formula	system	theory	remark	result
clean Ru(0001)	reaction Hf(MeCp)2Me(OMe) → Hf(MeCp)2(OMe)* + Me* (Hf(MeCp)2Me(OMe) = methoxo(methyl)bis(methylcyclopentadienyl)hafnium) at a full inhibitor layer of bis(dimethylamino)dimethylsilane (bound by SiMe2(NMe2)2 → SiC6H17N2* + ½ H2; 1.9 per nm²), surface cell area 1.57 nm², p = 10 Pa	transition-state theory on optB88-vdW//r2SCAN+rVV10	not checked against measurements; a product has no bond to the surface, and might desorb; an unconfirmed saddle; the inhibitors move aside, over an unknown barrier; the product can fall back, so it assumes a further step that takes 1 s; with estimated vibrations	log10 of the site-normalised net rate (s⁻¹) at 150 °C, parallel reactions not considered -18.4; log10 of the site-normalised net rate (s⁻¹) at 250 °C, parallel reactions not considered -18.3; log10 of the site-normalised net rate (s⁻¹) at 350 °C, parallel reactions not considered -18.2
amorphous Si₃N₄ with 4.3×10¹⁴ cm⁻² NH₂ and 4.3×10¹⁴ cm⁻² NH	reaction Ru(chd)(CO)3 → RuC9H8O3(NH2)* (in which the surface's Si-N bond parts, with what it took from the surface in brackets; Ru(chd)(CO)3 = tricarbonyl(1,3-cyclohexadiene)ruthenium), surface cell area 1.16 nm², p = 10 Pa	transition-state theory on rev-vdW-DF2//r2SCAN+rVV10	this method missed its lab check on sticking probabilities; its edge-sharing tetrahedra may be unusually reactive; one patch of a glass that a learned potential made; the product can fall back, so it assumes a further step that takes 1 s; the slab has a lower form; with estimated vibrations	log10 of the site-normalised net rate (s⁻¹) at 150 °C, parallel reactions not considered -15.1; log10 of the site-normalised net rate (s⁻¹) at 250 °C, parallel reactions not considered -12.9; log10 of the site-normalised net rate (s⁻¹) at 350 °C, parallel reactions not considered -12.8; log10 of the site-normalised net rate (s⁻¹) at 450 °C, parallel reactions not considered -13.2
amorphous SiO₂ surface with an OH density of 4.1 nm⁻²	reaction O-H* + MoO2Cl2 → O-MoO2Cl* + HCl at a full inhibitor layer of (3-aminopropyl)triethoxysilane (bound by APTES + H* → SiC7H18NO2* + C2H6O; 1.4 per nm²), surface cell area 1.45 nm², p = 10 Pa	transition-state theory on optB88-vdW//r2SCAN+rVV10	not checked against measurements; an unconfirmed saddle; one patch of a glass that a learned potential made; the separated products may be too high; the slab has a lower form; with estimated vibrations	log10 of the site-normalised net rate (s⁻¹) at 250 °C, parallel reactions not considered -3.3; log10 of the site-normalised net rate (s⁻¹) at 400 °C, parallel reactions not considered -2.8; log10 of the site-normalised net rate (s⁻¹) at 550 °C, parallel reactions not considered -2.5
clean W(110)	reaction [C5H7O2]* + Mo(NMe2)4 → NMe2* + [C5H7O2]Mo(NMe2)3* (Mo(NMe2)4 = tetrakis(dimethylamido)molybdenum) at a full inhibitor layer of acetylacetone (enol) (bound by Hacac → C5H7O2* + ½ H2; 2.7 per nm²), surface cell area 1.48 nm², p = 10 Pa	transition-state theory on optB88-vdW//r2SCAN+rVV10	not checked against measurements; from a constrained structure, not a true saddle; the final products' energy is unknown; with estimated vibrations	log10 of the site-normalised net rate (s⁻¹) at 150 °C, parallel reactions not considered -49.5; log10 of the site-normalised net rate (s⁻¹) at 250 °C, parallel reactions not considered -41.2; log10 of the site-normalised net rate (s⁻¹) at 350 °C, parallel reactions not considered -35.6
amorphous HfO₂ surface with an OH density of 6.7 nm⁻²	reaction Hf(NMe2)4 → HfC8H24N4(H)* (in which the surface's O-H bond parts, with what it took from the surface in brackets; Hf(NMe2)4 = tetrakis(dimethylamido)hafnium) at a full inhibitor layer of methoxytrimethylsilane (bound by SiMe3(OMe) + H* → SiC3H9* + CH4O; 2.5 per nm²), less one molecule per cell,, surface cell area 1.19 nm², p = 10 Pa	transition-state theory on r2SCAN+rVV10	not checked against measurements; from a constrained structure, not a true saddle; one patch of a glass that a learned potential made; the product can fall back, so it assumes a further step that takes 1 s; with estimated vibrations	log10 of the site-normalised net rate (s⁻¹) at 150 °C, parallel reactions not considered -6.9; log10 of the site-normalised net rate (s⁻¹) at 250 °C, parallel reactions not considered -9.5; log10 of the site-normalised net rate (s⁻¹) at 350 °C, parallel reactions not considered -11.3
clean TiN(100) surface	reaction [CHO2]* + Ru(tmm)(CO)3 → [CHO2]Ru(tmm)(CO)2* + CO (Ru(tmm)(CO)3 = tricarbonyl(trimethylenemethane)ruthenium) at a full inhibitor layer of HCOOH (bound by HCOOH → CHO2* + ½ H2; 5.6 per nm²), surface cell area 1.78 nm², p = 10 Pa	transition-state theory on r2SCAN+rVV10	not checked against measurements; from a constrained structure, not a true saddle; with estimated vibrations	log10 of the site-normalised net rate (s⁻¹) at 150 °C, parallel reactions not considered -22.6; log10 of the site-normalised net rate (s⁻¹) at 250 °C, parallel reactions not considered -18.4; log10 of the site-normalised net rate (s⁻¹) at 350 °C, parallel reactions not considered -15.5
amorphous Al₂O₃ surface with an OH density of 7.2 nm⁻²	reaction CF3C2H4SH → C3H4F3S* + H* (by S-H scission), surface cell area 1.11 nm², p = 10 Pa	transition-state theory on ωB97M-V//r2SCAN+rVV10	r2SCAN+rVV10 missed its lab check on sticking probabilities; a lower path may exist; one patch of a glass that a learned potential made; the product can fall back, so it assumes a further step that takes 1 s; the slab has a lower form; with estimated vibrations	log10 of the site-normalised net rate (s⁻¹) at 150 °C, parallel reactions not considered -8.9; log10 of the site-normalised net rate (s⁻¹) at 250 °C, parallel reactions not considered -10.1; log10 of the site-normalised net rate (s⁻¹) at 350 °C, parallel reactions not considered -10.9; log10 of the site-normalised net rate (s⁻¹) at 450 °C, parallel reactions not considered -11.4